Computed values

TlPO3 (space group P21/c), (001) surface, 12.1 Å film by HSE12s => ionization energy 7.59 eV
monoclinic BaLaCuS3 (space group P21/m, No. 11), (010) surface plane, 4.1 Å film by AM05 => ionization energy 3.97 eV
monoclinic NaMoO3F (space group P21/m, No. 11), (010) surface plane, 3.7 Å film by PBEsol => ionization energy 8.07 eV
rhombohedral CsCrSe2 (space group R-3m, No. 166), (11-20) surface plane, 9.6 Å film by r2SCAN => ionization energy 3.32 eV